Calculated properties

* cadmium sulfide (CdS) (space group #160), Bi<sub>S</sub> (site 3 of 3), 1-in-12 replacement: LDA (remark: doubtful: it includes the strain energy of another functional's geometry) ΔE<sub>sub</sub> 2.96 eV
* CdO (space group I4/mcm), N substituting for O, 1 in 16: MACE-MPA-0 (machine-learned potential) ΔE<sub>sub</sub> 4.34 eV